First-principles data

DFT (LDA) gives B2 In1 P3 [#44] a near-Fermi-level density of states (DOS, window half-width ≈ 0.2 eV) of 0.056 states/eV per atom.
DFT-PBEsol predicts that the (101) surface of CsMn2P2 [I4/mmm] (10.9 Å film) has a near-Fermi-level density of states (DOS, window half-width ≈ 0.2 eV) of 0.607 states/eV per atom, a spin polarization around the Fermi energy of -40.10 % and a highest spin magnetic moment among all atomic sites of 2.923 Bohr magnetons.